We ran DFT (r2SCAN) on substitutional Cu on the Co sublattice at the Σ5 (310)/[001] STGB in fluorite CoSi₂ (one Co atom replaced by solute per 0.89 nm² of GB, 1.2 Å from the boundary plane) (remark: not checked against measurements) and found that its E_seg relative to a substitutional site in bulk CoSi₂ (negative if bound) is -0.04 eV.